Calculated properties

amorphous SiO2 with 4.1 OH per nm², C atom (in C2H7O2Si; bonded to 3 H and Si) of the adsorbed product of the step O-SiMe(OMe)2* + H2O → O-SiMe(OH)(OMe)* + MeOH (earlier: SiMe(OMe)3 binds at O-H and loses OMe as MeOH), coverage 0.69 per nm²; HSE06 ΔSCF on r2SCAN+rVV10 geometries (remark: not checked against measurements; one small patch, and a learned potential made the glass; the surface is metastable, as it has a lower form; the product may have lower forms); core-level C 1s binding-energy shift (relative to C bonded to 3 H and Si in gaseous SiMe(OMe)3) 0.05 eV
oxidation of the Si-Si bond of SiF<sub>3</sub>-SiH<sub>3</sub> (Si cluster model) by H<sub>2</sub>O<sub>2</sub>(aq) with F⁻(aq), 3 further explicit waters, etchant at 1 mol/L, its parts already together, multistep oxidation; ωB97M-V/SMD//B3LYP-D4 (remark: this method missed its lab check; no saddle was found, so a constrained structure stands in for it); G(TS1) − G(separated reactants) for Si–F formation at 25 °C 26.6 kJ/mol
wurtzite gallium nitride, Be–Ca complex (Be<sub>Ga</sub>–Ca<sub>Ga</sub>), charge -1, spin 1/2, about C1 symmetry, nucleus: Ca with 4 N at 2.20 to 2.25 Å, part of the defect, 2.25 Å from the atom with the most spin; DD-PBE0 on HSE06 geometries; eQV_zz/h for ⁴³Ca -2.40 MHz; integrated spin magnetization in the atom's Voronoi volume 0.046 electrons
In<sub>2</sub>O<sub>3</sub> in the amorphous phase, mean spectrum of 8 random O atoms, defect-free, quenched sample 6, 1 eV broadening, energy scale calibrated to ZnO's measured peak; LAK with a full core hole on r2SCAN geometries (remark: not checked against measurements; a learned potential made the glass); oxygen K-edge photoabsorption cross section at peak 1 of 2 1.08 Mb; O K-edge absorption cross section at the 2nd of 2 peaks 0.64 Mb
RuF5* + AlCl3* → AlCl3F* + RuF4* on RuAl(110) (Al/Ru termination); RPBE//rev-vdW-DF2 (remark: the path may rise further; only an estimate, as no saddle converged; further bonds break past the saddle); activation barrier with respect to the separately adsorbed reactants 0.39 eV
isolated Ni adatom on Pt(111) under 1.5% biaxial compressive strain; r2SCAN+rVV10 (remark: this method missed its lab check on metal adatoms; the program warned about an electronic state); adsorption energy relative to the free atom (negative = bound) -4.137 eV
zinc-blende boron nitride, Be–Be complex (Be<sub>B</sub>–Be<sub>B</sub>), in its lowest form at each charge; HSE06 (remark: the spin is unsure; not checked against measurements); relaxation volume ΔV<sub>rel</sub> of the 0 charge state 5.4 Å³; minimum dE_f/dε over defect orientations for biaxial tensile strain in the (001) plane, charge state 0 -246 meV/%; biaxial strain coefficient of the defect formation energy ((001) plane, tensile positive), highest value over all orientations, charge state 0 -140 meV/%; rate of change of the formation energy with uniaxial-stress tensile strain along [110], q = 0, lowest value over orientations -140 meV/%; strain derivative of the defect formation energy for uniaxial stress along [110] (tensile strain positive), charge state 0, maximum over defect orientations 0 meV/%
RhSi (Pnma), Au migration by the vacancy mechanism, on Rh's site, paired with a vacancy of Rh, axes b < a < c; optB86b-vdW on r2SCAN geometries (remark: not checked against measurements; an upper bound; activation energies built on it missed their lab check); activation energy for migration in the [010] direction 2.94 eV; upper estimate of the hopping barrier for two-dimensional migration within the (001) plane 3.07 eV; highest saddle-point energy for solute jumps, relative to the most stable solute–vacancy pair 2.48 eV
bare Co(0001) facet, reaction H2O → OH* + H* (dissociative adsorption), 0.84 nm² cell; transition-state theory on rev-vdW-DF2//r2SCAN+rVV10 (remark: r2SCAN+rVV10 missed its lab check on barriers); common logarithm of the barrier-crossing frequency per free site, in s⁻¹, from the gas at 1 Torr and 100 °C -2.3; common logarithm of the barrier-crossing frequency per free site, in s⁻¹, from the gas at 1 Torr and 200 °C -1.2; common logarithm of the barrier-crossing frequency per free site, in s⁻¹, from the gas at 1 Torr and 300 °C -0.5; common logarithm of the barrier-crossing frequency per free site, in s⁻¹, from the gas at 1 Torr and 400 °C 0.1; base-10 logarithm of the rate constant (s⁻¹) at 100 °C, with the adsorbed state as the initial state 2.4; base-10 logarithm of the rate constant (s⁻¹) at 200 °C, with the adsorbed state as the initial state 4.5
bare non-crystalline InGaZnO<sub>4</sub>, one impact of a neutral 5 eV F atom, incident along the normal, aimed at a point 0.1 Å from the highest In atom, on a line that passes 1.69 Å from O at the top and 0.10 Å from In 1.2 Å below the top, slab at 0 K, at the moment of the greatest force on the projectile; r2SCAN molecular dynamics (remark: the total energy wasn't well conserved; one trajectory, not a mean; a learned potential made the glass); projectile kinetic energy E<sub>k</sub> 0.39 eV
zirconium diboride (ZrB<sub>2</sub>) (#191), Nb on the Zr site (Nb<sub>Zr</sub>); r2SCAN (remark: not checked against measurements; may not be converged with the cell's size); defect formation energy of dissolved Nb, chemical potentials fixed by bulk Nb and bulk Zr 0.90 eV
HfSiO<sub>4</sub> glass, reaction Si-O + HCl → Si-Cl + H-O of one molecule with one Si-O bond, at one 1.62 Å bond picked as typical, with the attacked Si bonded to 4 O, and the leaving O to 2 Si at an angle of 138° to the bond, in the product; r2SCAN+rVV10 (remark: a learned potential made the glass; other bonds change too; the attacked bond doesn't fully break); Si–O distance for the scissile bond (attacked to departing atom) 2.00 Å; separation between the Si under attack and the incoming molecule's Cl 2.16 Å; Cl–H distance (Cl from the molecule, H the transferred atom) 2.69 Å; d(O_leaving–H_transferred) 0.98 Å